Simulation summary

At the RPBE on r2SCAN+rVV10 geometries level, an orthorhombic (Pca2_1) Hf0.5Zr0.5O2(001) ferroelectric capacitor with Mo(110) electrodes at zero bias (8 cation layers, chemically ordered alloy, +2% biaxial epitaxial strain, body-centered cubic Mo strained into lattice match with the film, sharp-interface monodomain model, P relative to Fm-3m fluorite) (remark: not checked against measurements) shows an out-of-plane electric field in the film (negative if it opposes the polarization) of 0.9 MV/cm.